We ran rev-vdW-DF2 on tetragonal Ag₂KSbSe₄ (I4̄2m) and found that its near-Fermi-level density of states (DOS, window half-width ≈ 0.2 eV) is 0.045 states/eV per atom.